BEEF-vdW on rescaled rev-vdW-DF2 geometries gives O in-diffusion at the Ni-terminated δ-Ni₂Si(100) surface (axes b < a < c, 1.9 O atoms/nm², from its most stable site up to 2.15 Å deep to that 2.15 to 4.3 Å deep) (remark: not checked against measurements; a whole plane shifted sideways, so it may depend on the slab's size; a lower route may have been missed; not the effective barrier, as the route passes a lower minimum that would trap the atom) a transition-state energy relative to the initial state, excluding zero-point energy of 1.46 eV.
RPBE on rescaled rev-vdW-DF2 geometries gives outward diffusion of B at the N-terminated ε-TaN(101̄1) surface (1.2 × 10¹⁴ B atoms/cm², migration from the most favorable site 2.15–4.3 Å deep to the most favorable one no deeper than 2.15 Å) (remark: not checked against measurements; the saddle leads to a state with a displaced host atom; not the effective barrier, as the route passes a lower minimum that would trap the atom) a transition-state energy relative to the initial state, excluding zero-point energy of 1.15 eV.
RPBE on rescaled rev-vdW-DF2 geometries predicts that migration of the Cl atom from a deeper site toward the Si-terminated (011) surface of IrSi (b<a<c, 1.3 Cl/nm², from the preferred site 2.15–4.3 Å below the surface up to the preferred site no deeper than 2.15 Å) (remark: not checked against measurements; a whole plane shifted sideways, so it may depend on the slab's size; metastable, as a structure with a displaced host atom lies lower; the saddle leads to a state with a displaced host atom; not the effective barrier, as the route passes a lower minimum that would trap the atom) has a transition-state energy relative to the initial state, excluding zero-point energy of 1.15 eV.
r2SCAN+rVV10 on rescaled rev-vdW-DF2 geometries predicts that out-diffusion of H toward the Si-terminated hexagonal MoSi₂(101̄1) surface (1.4 × 10¹⁴ H atoms/cm², migration from the most favorable site 2.15–4.3 Å deep to the most favorable one no deeper than 2.15 Å) (remark: not checked against measurements; not the effective barrier, as the route passes a lower minimum that would trap the atom) has a transition-state energy relative to the initial state, excluding zero-point energy of 0.13 eV.
RPBE on rescaled rev-vdW-DF2 geometries gives H ingress at the Si-terminated (101̄2) face of TaSi₂ (weakest-bound of 10 H adatoms per supercell (9.8 atoms/nm²), from its preferred subsurface site in the top 2.15 Å to its preferred site 2.15 to 4.3 Å below the surface, others still adsorbed) (remark: not checked against measurements; metastable, as a structure with another adatom moved lies lower; the saddle leads to a state with another adatom moved; not the effective barrier, as the route passes a lower minimum that would trap the atom) a transition-state energy relative to the initial state, excluding zero-point energy of 0.47 eV.
r2SCAN+rVV10 on rescaled rev-vdW-DF2 geometries gives outward diffusion of O at the Co/Si-terminated CoSi(100) surface (the most weakly bound atom of an adsorbed layer of 10.3 O atoms/nm² (8 per cell), with the others left on the surface, from its most stable site 2.15 to 4.3 Å deep to that up to 2.15 Å deep) (remark: not checked against measurements; the slab may have a lower magnetic state; not the effective barrier, as the route passes a lower minimum that would trap the atom) a transition-state energy relative to the initial state, excluding zero-point energy of 0.94 eV.
r2SCAN+rVV10 on rescaled rev-vdW-DF2 geometries predicts that S diffusion in Ir toward the stepped (211) surface (1.4 × 10¹⁴ S atoms/cm², migration from the most favorable site 2.15–4.3 Å deep to the most favorable one no deeper than 2.15 Å) (remark: not checked against measurements; metastable, as a structure with a displaced host atom lies over 1 eV lower; the saddle leads to a state with a displaced host atom; not the effective barrier, as the route passes a lower minimum that would trap the atom) has a transition-state energy relative to the initial state, excluding zero-point energy of 0.13 eV.
r2SCAN+rVV10 on rescaled rev-vdW-DF2 geometries predicts that outward migration of oxygen at the Al/Ni-terminated (110) surface of NiAl (surface coverage of 5.7 O atoms per nm², 4 per supercell, most weakly adsorbed atom going from its most favorable site no deeper than 2.15 Å to its most favorable surface site, the rest left on the surface) (remark: not checked against measurements; the saddle leads to a state with another adatom moved; not the effective barrier, as the route passes a lower minimum that would trap the atom) has a transition-state energy relative to the initial state, excluding zero-point energy of 0.47 eV.
RPBE on rescaled rev-vdW-DF2 geometries predicts that outward migration of sulfur at the Al/Ru-terminated (110) surface of RuAl (1.3 × 10¹⁴ S atoms/cm², migration from the most favorable site 2.15–4.3 Å deep to the most favorable one no deeper than 2.15 Å) (remark: not checked against measurements; metastable, as a structure with a displaced host atom lies lower; the saddle leads to a state with a displaced host atom; not the effective barrier, as the route passes a lower minimum that would trap the atom) has a transition-state energy relative to the initial state, excluding zero-point energy of 0.73 eV.
RPBE on rescaled rev-vdW-DF2 geometries predicts that outward migration of phosphorus at the Si/Ti-terminated (210) surface of TiSi (axes b < c < a, 1.0 P atoms/nm², from its most stable site 2.15 to 4.3 Å deep to that up to 2.15 Å deep) (remark: not checked against measurements; metastable, as a structure with a displaced host atom lies over 1 eV lower; the saddle leads to a state with a displaced host atom; not the effective barrier, as the route passes a lower minimum that would trap the atom) has a transition-state energy relative to the initial state, excluding zero-point energy of 0.77 eV.
rev-vdW-DF2 predicts that F diffusion into the Mo(100) surface (weakest-bound of 8 F adatoms per supercell (10.1 atoms/nm²), from its preferred subsurface site in the top 2.15 Å to its preferred site 2.15 to 4.3 Å below the surface, others still adsorbed) (remark: not checked against measurements; not the effective barrier, as the route passes a lower minimum that would trap the atom) has a transition-state energy relative to the initial state, excluding zero-point energy of 1.25 eV.
rev-vdW-DF2 predicts that S out-diffusion at the Si-terminated C54-TiSi₂(111) surface (axes a < b < c, 1.5 S atoms/nm², from its most stable site 2.15 to 4.3 Å deep to that up to 2.15 Å deep) (remark: not checked against measurements; the clean surface is partly reconstructed; metastable, as a structure with a displaced host atom lies over 1 eV lower; the saddle leads to a state with a displaced host atom; not the effective barrier, as the route passes a lower minimum that would trap the atom) has a transition-state energy relative to the initial state, excluding zero-point energy of 0.12 eV.
rev-vdW-DF2 predicts that migration of the P atom from a deeper site toward the Si-terminated (021) surface of ZrSi₂ (c shortest, b longest, 1.6 P atoms per nm², from the ground-state site at most 2.58 Å deep up to the ground-state surface site) (remark: not checked against measurements; a whole plane shifted sideways, so it may depend on the slab's size; metastable, as a structure with a displaced host atom lies over 1 eV lower; the saddle leads to a state with a displaced host atom; not the effective barrier, as the route passes a lower minimum that would trap the atom) has a transition-state energy relative to the initial state, excluding zero-point energy of 0.28 eV.
rev-vdW-DF2 gives migration of the H atom from a deeper site toward the Si-terminated (110) surface of Mo₃Si (1.5 × 10¹⁴ H atoms/cm², migration from the most favorable site 2.15–4.3 Å deep to the most favorable one no deeper than 2.15 Å) (remark: not checked against measurements; not the effective barrier, as the route passes a lower minimum that would trap the atom) a transition-state energy relative to the initial state, excluding zero-point energy of 0.38 eV.